Computed values

With r2SCAN+rVV10, we obtain for Fddd Ag2SeO4(011) on P42/mnm GeO2(110) a work of separation of 1.00 J/m^2, a shortest nearest-neighbour distance across the interface of 2.02 Å and an interface dipole of -1.64 eV.
With r2SCAN+rVV10, we obtain for I4$_{1}$/amd MoB(001) deposited on Fm$\bar{3}$m ThP(100) a work of separation of 2.30 J/m^2, a shortest nearest-neighbour distance across the interface of 2.08 Å and a work function of MoB minus that of ThP of 1.84 eV.
Calculations on Fd$\bar{3}$m Si(100) deposited on C2/c SrAl$_{4}$O$_{7}$(110) with r2SCAN+rVV10 yield a work of separation of 2.03 J/m^2, a shortest nearest-neighbour distance across the interface of 1.72 Å and an interface dipole of 2.16 eV.
With r2SCAN+rVV10, we obtain for Fm$\bar{3}$m NiSi$_{2}$(110) deposited on I$\bar{4}$2d MgSiAs$_{2}$(100), lattice match 2 (remark: this method failed a lab check: work of separation) a work of separation of 1.24 J/m^2.
With r2SCAN+rVV10, we obtain for R-3m CaCN2(11-20) on Pnma YScO3(001) a work of separation of 1.51 J/m^2, a shortest nearest-neighbour distance across the interface of 2.18 Å and an interface dipole of -1.08 eV.
With r2SCAN+rVV10, we obtain for Fm$\bar{3}$m Pt(111) deposited on P6$_{3}$/mmc Al$_{5}$C$_{3}$N(0001) (remark: this method failed a lab check: work of separation) a work of separation of 2.19 J/m^2.
With r2SCAN+rVV10, we obtain for Im$\bar{3}$m Ta(111) deposited on I4$_{1}$/a BaMoO$_{4}$(001) (remark: this method failed a lab check: work of separation) a work of separation of 2.22 J/m^2.
With r2SCAN+rVV10, we obtain for Pm-3m SmRh(110) on Fm-3m GeTe(110) (remark: this method failed a lab check: work of separation) a work of separation of 1.97 J/m^2.
With r2SCAN+rVV10, we obtain for C2/c Y$_{2}$SiO$_{5}$(20$\bar{1}$) deposited on I$\bar{4}$2d CuGaS$_{2}$(110) a work of separation of 0.807 J/m^2, a shortest nearest-neighbour distance across the interface of 1.83 Å and an interface dipole of -1.49 eV.
With r2SCAN+rVV10, we obtain for Fd$\bar{3}$m YNi$_{2}$(110) deposited on P6$_{3}$/mmc Ru(0001) a work of separation of 4.20 J/m^2, a shortest nearest-neighbour distance across the interface of 2.30 Å and a work function of YNi$_{2}$ minus that of Ru of -1.05 eV.
Calculations on orthorhombic Si2CN4(100) grown on rhombohedral LiCoO2(0001) with r2SCAN+rVV10 yield a work of separation of 1.21 J/m^2, a shortest nearest-neighbour distance across the interface of 1.72 Å and an interface dipole of 3.80 eV.
With r2SCAN+rVV10, we obtain for P$\bar{3}$m1 ZrSe$_{2}$(0001) deposited on Fm$\bar{3}$m Na$_{2}$S(111) a work of separation of 0.267 J/m^2, a shortest nearest-neighbour distance across the interface of 2.95 Å and an interface dipole of 1.02 eV.